Simulation summary

According to rev-vdW-DF2, the neutral Pd vacancy (site 3 of 4) in monoclinic Ba1 P2 Pd8 (space group C2/m) (33-atom supercell, referenced to the pure elements) (remark: doubtful: it includes the strain energy of another functional's geometry) has an E$_{form}$ of 1.37 eV. At the PET-OMat-S (machine-learned potential) level, the neutral Nb vacancy (site 3 of 5) in orthorhombic Al3 Nb12 Sn1 (space group Pmmm) (32-atom supercell, referenced to the pure elements) shows an E$_{form}$ of 2.43 eV. At the HSE06 level, neutral P on the In site in orthorhombic ordered In$_{0.5}$Ga$_{0.5}$P$_{0.75}$As$_{0.25}$ (space group Amm2) (32-atom supercell, referenced to the pure elements) (remark: doubtful: it includes the strain energy of another functional's geometry) shows an E$_{form}$ of 2.70 eV. At the PBEsol level, the neutral Si self-interstitial in monoclinic ordered Ge$_{2.75}$Si$_{0.25}$C (space group Pm) (48-atom supercell, referenced to the pure elements) (remark: doubtful) shows an E$_{form}$ of 2.55 eV. At the HSE06 level, the neutral O vacancy (site 4 of 6) in triclinic Mn1 O2 Rb1 (space group P$\bar{1}$) (24-atom supercell, referenced to the pure elements) (remark: not the ground state; doubtful: the run may have ended in a false, metastable or unconverged electronic or spin state) shows an E$_{form}$ of 4.28 eV. According to r2SCAN, the neutral S vacancy (next to 3 Mo) in trigonal Mo1 S2 Te2 Zr1 (space group P3m1) (24-atom supercell, referenced to the pure elements) (remark: doubtful: it includes the strain energy of another functional's geometry) has an E$_{form}$ of 3.34 eV. At the HSE06 level, the neutral Se vacancy (site 3 of 3) in orthorhombic Ag2 Fe1 Ge1 Se4 (space group Pmn2$_1$) (32-atom supercell, referenced to the pure elements) (remark: doubtful: it includes the strain energy of another functional's geometry) shows an E$_{form}$ of 2.15 eV. According to PBEsol, a neutral Y vacancy (next to 4 Cu, 3 Ga and 1 Zn) in Y4Cu2ZnGa (space group R-3m) (32-atom cell, from the pure elements) (remark: doubtful) has an E$_{form}$ of 2.25 eV. According to SevenNet-0 (machine-learned potential), a neutral Pb-on-Ru antisite in PbRu2O6 (space group P-31m) (27-atom cell, from the pure elements) has an E$_{form}$ of 0.68 eV. At the PBEsol level, a neutral Sc vacancy (site 2 of 5) in Y2Sc5InN8 (space group R3m) (48-atom cell, from the pure elements) shows an E$_{form}$ of 9.74 eV. At the SevenNet-0 (machine-learned potential) level, the neutral Ti vacancy in monoclinic Ge3 O8 Ti1 (space group P2/m) (48-atom supercell, referenced to the pure elements) shows an E$_{form}$ of 14.93 eV. At the mBEEF level, neutral O in an interstitial position in monoclinic Ca2 Sr5 (space group C2/m) (Ca-rich environment, 28 atoms per supercell) (remark: doubtful: it includes the strain energy of another functional's geometry) shows an E$_{form}$ of -5.50 eV. At the LDA level, the neutral Sb vacancy in trigonal Sb2 Se5 Sn2 (space group P$\bar{3}$m1) (36-atom supercell, referenced to the pure elements) (remark: doubtful: it includes the strain energy of another functional's geometry) shows an E$_{form}$ of 1.71 eV. At the PBEsol level, the neutral Fe vacancy in cubic F6 Fe1 Nb1 (space group Fm$\bar{3}$m) (32-atom supercell, referenced to the pure elements) shows an E$_{form}$ of -1.50 eV. At the PBEsol level, a neutral Nb vacancy (next to 5 Nb and 3 Ta) in Ta2Nb5 (space group C2/m) (28-atom cell, Nb-rich) shows an E$_{form}$ of 3.03 eV. According to AM05, the neutral Hf vacancy in cubic ordered Hf$_{0.5}$Zr$_{0.5}$V$_2$ (space group F$\bar{4}$3m) (24-atom supercell, referenced to the pure elements) (remark: doubtful: it includes the strain energy of another functional's geometry) has an E$_{form}$ of 3.51 eV.